We ran HSE06 on platinum selenide (PtSe) (No. 84) and found that its calculated energy gap is 0.96 eV.
We ran an optimally tuned hybrid with spin-orbit coupling on CrVO4-type InPO4 (Cmcm) and found that its calculated energy gap is 6.07 eV. In the lab, it shows a band gap of 4.5 eV (orthorhombic).
When TaKSeS (No. 186) is calculated with HSE06, the calculated energy gap is 1.21 eV.
We ran HSE06 on magnesium niobium oxide (MgNb2O4) (No. 60) and found that its calculated energy gap is 2.22 eV.
We ran HSE06 on ordered Hf0.5Ti0.5Ta0.5Nb1.5O4N2 (No. 4) and found that its calculated energy gap is 3.06 eV.
We ran r2SCAN on Cd3Te2S (No. 157) and found that its calculated energy gap is 0.81 eV.
When manganese fluoride (MnF3) (No. 167) is calculated with HSE06, the calculated energy gap is 1.08 eV.
When tungsten aluminum arsenide (WAlAs) (No. 43) is calculated with HSEsol, the calculated energy gap is 0.00 eV.